Simulation summary

| Compound | System | Theory | Remark | Result |
|---|---|---|---|---|
| dissociative electron capture by gaseous PtBr(CO)2 to give Pt(CO)2 + Br⁻ | - | r²SCAN-D4//ωB97X-D3(BJ) | not checked against measurements | thermodynamic threshold energy at 0 K -1.46 eV |
| O vacancy in the vicinity of the a-Al2O3/a-ZrO2 interface | 3.1 Å into the amorphous Al2O3 from interface 2, at a site bonded to 3 Al | hybrid DFT (HSE06) | one site in one model; this method missed its lab check | isotropic part of the 27Al hyperfine tensor at the atom with the largest spin, charge state +1 534.9 MHz |
| amorphous Ga-Zn oxide (Ga:Zn = 2:1) | O vacancy (charge +1; the missing O was bonded to 3 Ga; nearest metals Ga at 1.8 Å, Ga at 1.9 Å, Ga at 2.7 Å, Ga at 3.4 Å and Zn at 3.4 Å) | HSE06 on r²SCAN geometries | not checked against measurements; a learned potential made the glass; this form is never the stable one in HSE06 | rms EPR linewidth ΔB_rms (whole pattern, In, Ga and H hyperfine structure) 70.5 mT; rms EPR linewidth ΔB_rms (whole pattern, In, Ga and H hyperfine structure, top-contributing nucleus left out) 44.1 mT; PR_spin (fraction of cell, ≈170 atoms) 0.044 |
| α-cristobalite SiO2(101) with 4.9 single silanols per nm² | O atom (in C2H7O2Si; bonded to H and O; accepting an H bond from O, donating an H bond to O) of the adsorbed product of the step O-SiMe2(NMe2)* + H2O2 → O-SiMe2(OOH)* + HNMe2 (earlier: SiMe2(NMe2)2 binds at O-H and loses NMe2 as HNMe2), coverage 0.61 per nm² | r²SCAN ΔSCF on r²SCAN+rVV10 geometries | its lab check passed, but had no case like this; the product may have lower forms | initial-state O 1s chemical shift referenced to the substrate signal 1.36 eV |